Calculated properties

(3 1 1)-oriented fluorite-type copper dialuminide surface | PBEsol | γ_surf: 1.6 J/m²
(10-14)-oriented N24 Ta16 Ti1 Zr3 surface (P312) | r2SCAN | γ_surf: 2.3 J/m²
(2 1 3)-oriented chalcopyrite zinc germanium diphosphide surface | r2SCAN | γ_surf: 1.0 J/m²
(1 0 0)-oriented beta′-lithium nickel phosphate surface | r2SCAN+U (remark: perhaps lowered by a distortion) | γ_surf: 1.0 J/m²
(0 1 0)-oriented Cd9 Ga4 Te11 surface (Pmm2) | r2SCAN+rVV10 | γ_surf: 0.4 J/m²
AgCuMgGeTe4 (I-4), (103) surface | r2SCAN+rVV10 | γ_surf: 0.5 J/m²
(0 0 1)-oriented C2 Hf1 Ta1 surface (I41/amd) | r2SCAN | γ_surf: 1.8 J/m²
Mn2GaCr3Se8 (R-3m), (01-12) surface | r2SCAN (remark: may be polar) | γ_surf: 0.7 J/m²
(1 0 3)-oriented As1 Sb1 Te3 surface (Pnma) | r2SCAN+rVV10 | γ_surf: 0.2 J/m²
CuB3SeS3 (C2/m), (001) surface | r2SCAN | γ_surf: 0.5 J/m²
Cu2Mg2Hg3CdGa2Te10 (C2), (10-1) surface | r2SCAN+rVV10 | γ_surf: 0.4 J/m²
(2 0 1)-oriented Sb2 Zn1 surface (Pna21) | r2SCAN | γ_surf: 0.5 J/m²
Co7ZnB4 (Amm2), (100) surface | r2SCAN | γ_surf: 2.5 J/m²
alpha-SnSe (Pnma), (110) surface | r2SCAN | γ_surf: 0.3 J/m²
Mg4CdSe5 (P3m1), (10-10) surface | r2SCAN+rVV10 | γ_surf: 0.6 J/m²
(1 0 1)-oriented O13 Pb4 Sb2 Sn2 surface (C2221) | r2SCAN | γ_surf: 1.1 J/m²